1. SnMgO<sub>2</sub> (space group P4mm): r2SCAN+rVV10 formation energy from the elements -1.97 eV per atom
2. In<sub>3</sub>Cu<sub>2</sub> (space group C2/m): SevenNet-0 (machine-learned potential) (remark: doubtful: it relaxed to a cell whose proportions differ from the given one's by over 8%) formation energy from the elements 0.12 eV per atom
3. PtHfS<sub>2</sub>Se<sub>2</sub> (space group Imm2): DFT (PBE) formation energy from the elements -0.83 eV per atom
4. ordered Sc<sub>0.5</sub>Ga<sub>0.5</sub>N (space group P3m1): optB88-vdW formation energy from the elements -1.18 eV per atom
5. LuTlTe2 (space group I4/mcm): vdW-DF-C09 (remark: doubtful: it includes the strain energy of another functional's geometry) formation energy from the elements -0.80 eV per atom
6. Ni<sub>2</sub>Pt<sub>3</sub>Co<sub>2</sub>Pd (space group P4mm): DFT (PBEsol) formation energy from the elements -0.04 eV per atom
7. Mo<sub>2</sub>TiSi<sub>2</sub>C<sub>5</sub> (space group R3m): MACE-MPA-0 (machine-learned potential) formation energy from the elements 0.07 eV per atom
8. HfTi2VO8 (space group Imm2): DFT (r2SCAN) formation energy from the elements -3.28 eV per atom
9. Ir4GeSi (space group P-6m2): MACE-MPA-0 (machine-learned potential) formation energy from the elements -0.14 eV per atom
10. WHf<sub>2</sub> (space group Cmmm): DFT (r2SCAN) (remark: doubtful: it includes the strain energy of another functional's geometry) formation energy from the elements 0.20 eV per atom
11. ordered Ge<sub>0.4</sub>Si<sub>0.6</sub>O<sub>2</sub> (space group C2): MACE-MPA-0 (machine-learned potential) formation energy from the elements -2.47 eV per atom
12. CoRu (space group Cmmm): DFT (PBEsol) formation energy from the elements 0.42 eV per atom
13. Al<sub>2</sub>SrBaAs<sub>2</sub> (space group Pm): DFT (PBEsol) formation energy from the elements -0.62 eV per atom
14. PdPt<sub>3</sub>Ge<sub>2</sub>Si<sub>2</sub> (space group Pm): PET-OMat-S (machine-learned potential) formation energy from the elements -0.55 eV per atom
15. HgZn5S4Se2 (space group Cm): PBE+D3 (remark: doubtful: it includes the strain energy of another functional's geometry) formation energy from the elements -0.77 eV per atom
16. VTaCN (space group P3m1): PET-OMat-S (machine-learned potential) formation energy from the elements -0.73 eV per atom
17. Fe<sub>6</sub>Sr<sub>4</sub>SbO<sub>12</sub> (space group Fmm2): PBE+U formation energy from the elements -2.00 eV per atom
18. Sn<sub>2</sub>GeSiO<sub>8</sub> (space group Cmmm): DFT (PBEsol) formation energy from the elements -1.95 eV per atom
19. SnZnCs<sub>6</sub>Se<sub>6</sub> (space group Cm): PET-OMat-S+D3(BJ) (machine-learned potential) formation energy from the elements -1.04 eV per atom
20. Hg<sub>3</sub>PbSeTe<sub>3</sub> (space group P4/mmm): PBEsol+D3(BJ) (remark: doubtful: it includes the strain energy of another functional's geometry) formation energy from the elements -0.12 eV per atom
21. ordered Cd<sub>0.5</sub>Hg<sub>0.5</sub>Te (space group R3m): PBE+D3(BJ) (remark: doubtful: it includes the strain energy of another functional's geometry) formation energy from the elements -0.20 eV per atom
22. TaSn<sub>2</sub>ScO<sub>6</sub> (space group Amm2): DFT (r2SCAN) formation energy from the elements -2.54 eV per atom
23. PtTiSi<sub>4</sub> (space group R-3m): DFT (PBE) formation energy from the elements -0.35 eV per atom
24. Cs2MgCoF6 (space group P4/mmm): PBE+U formation energy from the elements -3.01 eV per atom